DFT results

At the HSE06 ΔSCF on r²SCAN+rVV10 geometries level, a surface Si atom (bonded to 3 Si, and to I of the adsorbate; 0.4 Å below the adsorbate-free surface's top heavy atom; one of 2 alike) beside intact adsorbed HfI4 on Si(100)-p(2×2) (clean, buckled dimers) (surface coverage 0.85 nm⁻²) (remark: its lab check passed, but had no case like this) shows a binding energy E_b of the silicon 2p3/2 level with respect to the vacuum level of the surface without adsorbates (calibrated to one measured line) of 105.15 eV and a ΔE_B(Si 2p3/2) relative to the substrate line of 0.86 eV.

According to PBEsol ΔSCF on r²SCAN+rVV10 geometries, a surface Si atom (bonded to F and 3 O, and to N of the adsorbate; 1.2 Å below the adsorbate-free surface's top heavy atom) beside intact adsorbed HNMe2 on α-cristobalite-type SiO₂(101) with a surface fluorine concentration of 4.9 × 10¹⁸ atoms m⁻² (surface coverage 0.61 nm⁻²) (remark: its lab check passed, but had no case like this) has a binding energy E_b of the silicon 2p3/2 level with respect to the vacuum level of the surface without adsorbates (calibrated to one measured line) of 109.38 eV and a ΔE_B(Si 2p3/2) relative to the substrate line of -0.13 eV.